[r²SCAN + a Boltzmann size-effect model] LaCu2Si2 (space group I4/mmm), averaged over orientations, single crystal with fully diffuse surfaces (remark: not checked against measurements; its bulk resistivity comes from a calculation that missed its lab check): electrical resistivity as a 5 nm thin film at 295 K = 27.1 μΩ cm, electrical resistivity as a 10 nm thin film at 295 K = 20.2 μΩ cm, electrical resistivity as a 20 nm thin film at 295 K = 16.4 μΩ cm, electrical resistivity as a 50 nm thin film at 295 K = 14.2 μΩ cm